First-principles data

We ran HSE06 on ZrO2 (polar orthorhombic Pca2₁) doped with Ca on 9.38% of the cation sublattice and charge-balanced by vacancies on 4.69% of O sites (stress-free, one quasi-random Zr29Ca3O61 cell, single domain, axis 1 the long one and 3 along the polarization as counted from fluorite) (remark: not checked against measurements; the polar phase is strongly distorted) and found that its elastic constant C11 is 249 GPa, its elastic constant C22 is 383 GPa, its elastic constant C33 is 335 GPa, its elastic constant C23 is 120 GPa, its elastic constant C13 is 44 GPa and its elastic constant C12 is 105 GPa. We ran r2SCAN+rVV10 on wurtzite GaN with La on 25% of the cation sites (stress-free, one quasi-random Ga36La12N48 cell, single domain) (remark: not checked against measurements) and found that its elastic constant C11 is 221 GPa, its elastic constant C12 is 113 GPa, its elastic constant C13 is 101 GPa, its elastic constant C33 is 246 GPa and its elastic constant C44 is 53 GPa.